According to MACE-MPA-0 (machine-learned potential), BiScBa2O6 (R-3, #148) has a ΔE_f of -2.56 eV atom⁻¹.

At the DFT-PBEsol level, Ta6C5 (C2/m, #12) shows a V/N of 11.8 Å3/atom.

According to MACE-MPA-0 (machine-learned potential), Sn2Zn4TeSe5 (C2/m, #12) (remark: without LO-TO splitting) has a maximum zone-center phonon frequency (no LO-TO splitting) of 158 cm-1.

According to r²SCAN+D3(BJ)-ATM, MoV5 (P-3m1, #164) has a near-Fermi-level density of states (DOS, window half-width ≈ 0.2 eV) of 1.370 states/eV per atom.

According to DFT-PBEsol, Cd4Mg2Se5Te (P3m1, #156) (remark: doubtful: the gap is so narrow that the bands may be inverted) has a conduction-band effective mass of 0.09 mₑ.

At the rVV10 level, ZnKCl3 (Cmc2_1, #36) shows a V/N of 29.0 Å3/atom.

At the DFT-PBEsol level, Ba4TeSe3 (R-3m) shows a low-frequency dielectric constant of 13.7.

At the r²SCAN+D3(BJ) level, Sn2HfS6 (R-3, #148) shows a calculated direct gap E_g,dir of 1.352 eV.

At the DFT-HSE06 level, Cd2Pt2Ba (I4/mmm, #139) (at 3 GPa) (remark: without LO-TO splitting) shows a maximum zone-center phonon frequency (no LO-TO splitting) of 155 cm-1.

According to DFT-PBEsol, Co3Fe2Mn (P4/mmm, #123) has a near-Fermi-level density of states (DOS, window half-width ≈ 0.2 eV) of 0.537 states/eV per atom, a DOS spin polarization near E_F of 19.16 %, a polycrystalline shear modulus in the Voigt-Reuss-Hill approximation of 117.5 GPa, a Hill Young's modulus E_H of 297.6 GPa, a C11 of 327.2 GPa and a C12 of 158.5 GPa.

According to DFT (LDA), Au3Hf2Mg (P4/mmm, #123) has a calculated band gap of 0.00 eV.

According to DFT-HSE06, GaMnV (I4mm, #107) (+1.5% strain along the [001] axis, no transverse cell relaxation) (remark: without LO-TO splitting) has a maximum zone-center phonon frequency (no LO-TO splitting) of 393 cm-1.